At the PBEsol on HSE06 geometries level, P on O's site in bixbyite In2O3 (Ia-3) (charge +2, spin 1/2, about C1 symmetry, nucleus: In with 5 O at 2.09 to 2.22 Å and 1 P at 2.64 Å, 2.64 Å from the atom with the most spin) (remark: this charge is never the stable one) shows a CQ(¹¹⁵In) of 126 MHz and an integrated spin magnetization in the atom's Voronoi volume of 0.026 electrons.